Computed values

CdLaSi [I4$_{1}$md] by TASK -> density of states within about 0.4 eV of the Fermi level 0.456 states/eV per atom
PtMg$_{2}$Ba [Cmcm] by LDA (VWN) -> density of states within about 0.4 eV of the Fermi level 0.543 states/eV per atom
RhNiW [C2/m], 2/2 SL by DFT-PBEsol -> density of states within about 0.4 eV of the Fermi level 0.695 states/eV per atom
Ag$_{2}$Sb$_{2}$TeSe [P2$_{1}$/c], 2/2 SL by MS-PBEl -> density of states within about 0.4 eV of the Fermi level 0.106 states/eV per atom
Cu3Si [Pmmn] by DFT-PBEsol -> density of states within about 0.4 eV of the Fermi level 0.261 states/eV per atom
IrCoVSi$_{3}$ [R3m], 2/2 SL by DFT-r2SCAN -> density of states within about 0.4 eV of the Fermi level 0.388 states/eV per atom
Nb$_{6}$TeS [P$\bar{3}$], 3/3 SL by r²SCAN+SOC -> density of states within about 0.4 eV of the Fermi level 0.530 states/eV per atom
Fe$_{2}$YLaC$_{4}$ [P1], 1/1 SL by DFT-r2SCAN -> density of states within about 0.4 eV of the Fermi level 0.399 states/eV per atom, spin polarisation near the Fermi level -45.55 %, largest spin moment on one atom 1.730 μB
PtPdSe$_{4}$ [Pca2$_{1}$], 2/2 SL by WC -> density of states within about 0.4 eV of the Fermi level 0.589 states/eV per atom
Zr$_{6}$Ge$_{2}$N [P$\bar{3}$1m] by rev-vdW-DF2 -> density of states within about 0.4 eV of the Fermi level 0.871 states/eV per atom
NiCoSi$_{2}$ [Pmm2], 1/1 SL by MVS -> density of states within about 0.4 eV of the Fermi level 0.339 states/eV per atom, spin polarisation near the Fermi level -36.05 %, largest spin moment on one atom 0.569 μB
Sn$_{2}$AlY$_{2}$ [Immm] by MS0 -> density of states within about 0.4 eV of the Fermi level 0.499 states/eV per atom
ZrTiSeTe3 [Pm] by M11-L -> density of states within about 0.4 eV of the Fermi level 0.376 states/eV per atom
FeMoV$_{3}$Ti$_{3}$ [R3], 1/1 SL by LAK -> density of states within about 0.4 eV of the Fermi level 1.052 states/eV per atom
Ti2As [I4/mmm] by DFT-r2SCAN -> density of states within about 0.4 eV of the Fermi level 0.679 states/eV per atom
Ca4Pt4ZnCd [Pmmn], 2 + 2 superlattice by DFT-PBEsol -> density of states within about 0.4 eV of the Fermi level 0.394 states/eV per atom
Ru$_{2}$MoTaSi$_{2}$ [Pmm2], 2/2 SL by DFT-PBEsol -> density of states within about 0.4 eV of the Fermi level 0.492 states/eV per atom
Ti$_{2}$PbBaS$_{6}$ [P4/mmm], 1/1 SL by DFT-PBEsol -> density of states within about 0.4 eV of the Fermi level 0.278 states/eV per atom
BaCuSi2 [Cmcm] by DFT-HSE06 -> density of states within about 0.4 eV of the Fermi level 0.342 states/eV per atom
PtCoMgSi$_{2}$ [C2/m], 1/1 SL by DFT-PBEsol -> density of states within about 0.4 eV of the Fermi level 0.511 states/eV per atom
TiSeS [P$\bar{4}$m2], 2/2 SL by DFT-r2SCAN -> density of states within about 0.4 eV of the Fermi level 0.200 states/eV per atom
RuAlMo$_{4}$N$_{2}$ [P$\bar{6}$m2], 1/1 SL by DFT-r2SCAN -> density of states within about 0.4 eV of the Fermi level 0.655 states/eV per atom
PbSnZr$_{6}$ [P$\bar{6}$m2], 1/1 SL by rev-vdW-DF2 -> density of states within about 0.4 eV of the Fermi level 1.015 states/eV per atom
Cd$_{3}$Tl$_{3}$Zr [R3m], 2/2 SL by DFT-HSE06 -> density of states within about 0.4 eV of the Fermi level 0.342 states/eV per atom
Sc$_{2}$B [Fd$\bar{3}$m] by DFT-r2SCAN -> density of states within about 0.4 eV of the Fermi level 1.133 states/eV per atom
CoMoTi$_{2}$ [P4/mmm] by HSEsol -> density of states within about 0.4 eV of the Fermi level 0.631 states/eV per atom, spin polarisation near the Fermi level -0.62 %, largest spin moment on one atom 1.508 μB
MgFePt2 [Pmmm] by MS-PBEl -> density of states within about 0.4 eV of the Fermi level 0.467 states/eV per atom, spin polarisation near the Fermi level -45.98 %, largest spin moment on one atom 3.259 μB
AuAgTi$_{2}$ [P2/m], 2/2 SL by HISS -> density of states within about 0.4 eV of the Fermi level 0.489 states/eV per atom, spin polarisation near the Fermi level -4.08 %, largest spin moment on one atom 1.411 μB
Y$_{2}$La$_{2}$GePTe$_{2}$ [Cmmm], 3/3 SL by r²SCAN+SOC -> density of states within about 0.4 eV of the Fermi level 0.297 states/eV per atom
VWB2 [Imm2] by rev-vdW-DF2 -> density of states within about 0.4 eV of the Fermi level 0.512 states/eV per atom
ZrNbC [P-3m1], 2 + 2 superlattice by HSEsol -> density of states within about 0.4 eV of the Fermi level 0.471 states/eV per atom
In$_{2}$Mg$_{4}$CaSrO$_{2}$ [P4/mmm], 1/1 SL by DFT-r2SCAN -> density of states within about 0.4 eV of the Fermi level 0.295 states/eV per atom